Simulation summary

optB88-vdW run on tetragonal W5Mo3 in P4/mmm, neutral vacancy on the molybdenum sublattice (site 2 of 2), supercell of 32 atoms, under molybdenum-rich conditions (remark: doubtful: it includes the strain energy of another functional's geometry) finished: formation energy E_f = 3.21 eV
WC run on Ta2AuAl in P4mm (remark: doubtful: it includes the strain energy of another functional's geometry) finished: formation energy per atom = -0.17 eV per atom